Calculated properties

cesium rubidium lithium telluride CsRbLi2Te2 (P4mm); PBEsol on HSE06 bands + SOC; electron mobility at 300 K (mean over directions) 95.70 cm²/(V s); electron mobility at 300 K (in the basal plane) 96.90 cm²/(V s); electron mobility at 300 K (along c) 93.31 cm²/(V s)